Q: What does PBEsol on r2SCAN+rVV10 geometries give for a shorted capacitor of polar (Pca21) Hf0.5Zr0.5O2 (001) between Ti-ended TiN(111) electrodes (8 cation planes thick, ordered alloy, rock-salt TiN strained to fit the film, abrupt single-domain model, polarization counted from cubic fluorite, with 1/2 O removed and 1/2 N added for each outermost cation at its top interface, at the bottom electrode) (remark: the same calculation in r2SCAN+rVV10 missed its lab check; includes any change in the interface's bonding)?
A: The ΔΦB for electrons (P away from electrode − P toward electrode) is 0.51 eV.